Pb3Si3C4Ge2 (space group Cm) | r²SCAN | mean interatomic distance between lead and its 4 nearest neighbouring atoms 2.587 Å
AsCdPbSb (space group Cc) | r²SCAN | mean interatomic distance between lead and its 4 nearest neighbouring atoms 2.826 Å